Computed values

When Bi2(SeO4)(TeO3)2 (#15) is calculated with DFT-r2SCAN, the highest polar LO phonon frequency is 895 1/cm.